r²SCAN-L predicts that CrSrF₅ (space group C2/c, monoclinic) has a largest single-site spin moment (m_max) of 2.762 μB.